Calculations on gaseous SiH2Me2⁺ (doublet, cation of: dimethylsilane) with ωB97X-D3(BJ) yield a H-Si-H angle of 116 degrees.

Calculations on gaseous SiH2F(NsBu2)⁺ (doublet, cation of: (di-sec-butylamino)fluorosilane) with ωB97X-D3(BJ) yield a H-Si-H angle of 115 degrees, a smallest H-Si-N angle of 106 degrees and a largest H-Si-N angle of 108 degrees.